Simulation summary

| Compound | Space group | System | Functional | Remark | Result | expt. |
|---|---|---|---|---|---|---|
| lithium copper oxide (LiCuO) | I4/mmm | Mn_Li | r²SCAN with HSE06 band edges | - | PL FWHM (300 K, hole capture, initial charge 0) 0.28 eV | - |
| yavapaiite-type BaGe(PO4)2 | C2/m | interstitial O | hybrid DFT (HSE06) | - | trap level Et − Ev (+1/0) 1.49 eV; trap depth Ec − Et (+1/0) 5.05 eV; trap level Et − Ev (0/−2) 3.43 eV; trap depth Ec − Et (0/−2) 3.11 eV | - |
| CaVAsO6 | P-31c | v_O | r²SCAN with HSE06 band edges | further charges may be stable; By its imaginary polar vibration the perfect crystal would distort at 0 K, and these numbers are for the undistorted form | trap level Et − Ev (+2/+1) 2.11 eV; trap depth Ec − Et (+2/+1) 1.00 eV | - |
| wurtzite zinc(II) oxide | P63mc | Cu_Zn | PBE0 | at or just beyond a band edge in HSE06 | trap level Et − Ev (0/−1) 3.16 eV; trap depth Ec − Et (0/−1) 0.05 eV | ZnO (P63mc): defect level below the conduction band 0.17 eV (for Cu, acceptor, admittance spectroscopy and photoluminescence), defect level below the conduction band 0.17 eV (for Cu, acceptor, approximate) |
| BaIn2Te2S2 (0 1 0) surface | Cccm | outermost layer a half layer of Ba, subsurface S, from the bulk band edges | hybrid DFT (HSE06) | - | ionization energy 4.37 eV | - |
| α-germanium monoselenide | - | V_Se | hybrid DFT (HSE06) | - | trap level Et − Ev (+2/0) 0.53 eV; trap depth Ec − Et (+2/0) 0.83 eV | - |
| 3C-silicon carbide | - | B_C–V_C center | hybrid DFT (HSE06) | - | trap level Et − Ev (+1/0) 2.03 eV; trap depth Ec − Et (+1/0) 0.20 eV; trap level Et − Ev (0/−1) 2.05 eV; trap depth Ec − Et (0/−1) 0.17 eV | - |
| AgCu2SbS4 | I-42m | W on Sb's site, in the growth that favours it most | r²SCAN with HSE06 band edges | - | formation energy at the VBM for charge state +1 0.40 eV; formation energy at the VBM for charge state 0 1.11 eV | - |
| beta-gallia | C2/m | C_O–In_Ga center | DFT (r2SCAN) | - | minimum energy found with respect to the nearest pair for charge -2 and defect–defect distance 3.64 Å -0.01 eV | - |
| BaSb2F12 | P-1 | (-111) surface, ending in F over half a plane of F, F, Sb, F, 2 F and Ba | r²SCAN+rVV10 | - | γ_surf 0.26 J/m^2 | - |
| boron subarsenide | R-3m | Se_As | r²SCAN with HSE06 band edges | further charges may be stable | no-phonon line energy for hole trapping by the defect in charge state 0 2.31 eV; reorganization energy for hole capture by the q = 0 defect 0.34 eV; avg. phonon energy (h⁺ capture at q = 0) 39 meV; lower-bound estimate of the Huang–Rhys parameter S for hole trapping in charge state 0 8.6; classical activation energy for non-radiative capture of a hole by the defect with charge 0 2.88 eV; peak emission energy Eem for hole capture at charge 0 (if radiative) 1.97 eV | - |
| Na-In compound NaIn | Fd-3m | (1 0 0) face, outermost layer a half layer of NaIn, subsurface NaIn | DFT (r2SCAN) | - | γ_surf 0.59 J/m^2 | - |
| CsFe3(SeO3)2F6 (10-12) surface | P-3m1 | outermost layer F, subsurface O | r²SCAN+U | - | position of filled surface states above the valence band edge 1.33 eV; surface LUMO depth below the bulk conduction band minimum 0.57 eV; mean in-plane tensile surface stress 0.5 N/m | - |
| CoCr2Se4 | C2/m | (100) surface, ending in half a plane of Co over Se, from the bulk band edges | DFT (r2SCAN) | - | ionization energy 4.37 eV | - |
| tantalum silicide (Ta5Si) | Cmmm | (0 1 0) face, outermost layer 2 Ta, subsurface 2 Ta | DFT (r2SCAN) | - | workfunction 4.91 eV | - |
| cadmium zinc selenide (CdZnSe2) | I-42d | V_Se | r²SCAN+rVV10 with HSE06 band edges | further charges may be stable | no-phonon line energy for hole trapping by the defect in charge state +1 1.26 eV; reorganization energy for hole capture by the q = +1 defect 1.26 eV; avg. phonon energy (h⁺ capture at q = +1) 8 meV; lower-bound estimate of the Huang–Rhys parameter S for hole trapping in charge state +1 155.9; classical activation energy for non-radiative capture of a hole by the defect with charge +1 0.00 eV | - |
| dysprosium(III) chloride | Cmcm | - | hybrid DFT (HSE06) | 4f levels left out | theoretical single-layer band gap 5.19 eV | - |
| stannite CZGSe | - | V_Zn^0, Zn-rich growth conditions | DFT (r2SCAN) | - | formation enthalpy 1.28 eV | - |
| tantalum monoboride | Cmcm | copper dissolved at low concentration | DFT (r2SCAN) | it replaces B | solution energy at the solubility limit 0.98 eV; solute relaxation volume 7.5 Å³ per solute atom | - |
| Cr0.75V2.25Ge | Pm-3n | random solid solution | DFT (r2SCAN) | - | E_mix -24.0 meV/atom; interaction parameter of mixing Ω_mix -0.170 eV per shared site; net spin moment ms 0.00 μ_B/atom; ρ 7.26 g/cm³; relative volume deviation from Vegard's law -1.7 % | - |
| orthorhombic lanthanum indate (1 1 0) surface | - | outermost layer O (out of LaO), subsurface a half layer of O, La (out of LaO) and O, from the bulk band edges | DFT (r2SCAN) | - | ionization energy 6.21 eV | - |
| niobium telluride (Nb2Te) | P4/nmm | - | r²SCAN+rVV10 | - | nearest-neighbour bond length d(Nb–Te) 2.85 Å; minimum Nb–Nb interatomic distance 2.88 Å | - |
| calcium magnesium germanide (CaMgGe) | Pnma | V_Mg, optimal growth conditions for forming the defect | r²SCAN with HSE06 band edges | - | formation energy at the VBM for charge state 0 1.14 eV; formation energy at the VBM for charge state -1 1.15 eV; formation energy at the VBM for charge state -2 1.17 eV | - |
| hafnium niobium oxide (HfNb3O6) | R-3 | (21-34) face, outermost layer Hf0.5Nb0.5O2 (out of HfNb3O6), subsurface Hf0.5Nb2.5O4 (out of HfNb3O6) and HfNb3O6, from the bulk band edges | hybrid DFT (HSE06) | - | E_vac − E_CBM 1.92 eV | - |